When an O atom (bonded to 1 In, 1 Ga and 2 Zn; 2.91 Å from the defect) at an O vacancy holding two H (charge +2; as one H on metal and a hydroxyl; the missing O was bonded to 1 In, 1 Ga and 1 Zn; nearest metals In at 2.0 Å, Ga at 2.0 Å, Zn at 2.5 Å, Zn at 2.9 Å and Ga at 2.9 Å) in amorphous phase of InGaZnO₄ (3 K/ps quench) is calculated with r2SCAN meta-GGA (remark: not checked against measurements; a learned potential made the glass; without the cell's charged background, about 0.2 eV higher per unit of positive charge; with the core hole its sign may differ), the initial-state O 1s binding-energy shift (relative to its element's mean in the defect-free film) is 0.41 eV and the initial-state O 1s binding-energy shift (relative to the same atom without the defect) is 0.08 eV.